First-principles data

r2SCAN+U predicts that Cu2GeO4 (C2/m, No. 12) has an enthalpy of formation of -1.19 eV/atom.
r2SCAN+rVV10 gives W2Te3 (P-1, No. 2) an enthalpy of formation of -0.03 eV/atom.
r2SCAN predicts that ZrNbWN5 (Pbca, No. 61) has an enthalpy of formation of -1.07 eV/atom.
r2SCAN predicts that SrGaO (P2_1/m, No. 11) has an enthalpy of formation of -1.93 eV/atom.